DFT results

[r2SCAN+U] MgAlVO4 in Imma: shear modulus of elasticity = 84 GPa, Young's modulus = 218 GPa
[DFT (r2SCAN)] Pt₁₃Ag₃ in P6̄m2, hexagonal: shear modulus of elasticity = 61 GPa, Young's modulus = 167 GPa
[r2SCAN+rVV10] BaSn₃S₄ in Pm, monoclinic: shear modulus of elasticity = 23 GPa, Young's modulus = 57 GPa
[r2SCAN+rVV10] Tl₂SrSb₄Si₄O₂₀ in Pc, monoclinic: shear modulus of elasticity = 55 GPa, Young's modulus = 136 GPa